## trigonal RbAg₃CdC₆N₆ in P312, neutral C vacancy, cell size N_atoms = 34
DFT-LDA results
calculated largest gap near EF: 1.123 eV
calculated gap between the highest occupied and lowest unoccupied levels: 1.123 eV

## rhombohedral potassium niobate in R3m, Mn-for-Nb substitution, 1 out of 7
HSE results
calculated largest gap near EF: 2.641 eV
calculated gap between the highest occupied and lowest unoccupied levels: 0.000 eV
max. atomic spin moment ms: 2.863 Bohr magnetons

## rhombohedral Zn₃Al₂Se₆ in R3
DFT-LDA results
calculated largest gap near EF: 1.737 eV
calculated gap between the highest occupied and lowest unoccupied levels: 1.737 eV

## trigonal indium antimonide (InSb) in P3m1, Si-for-Sb substitution, 1 out of 18
HSE results
calculated largest gap near EF: 0.345 eV
calculated gap between the highest occupied and lowest unoccupied levels: 0.000 eV
experiment: undoped InSb (zincblende, F-43m): band gap 0.18 eV (298 K)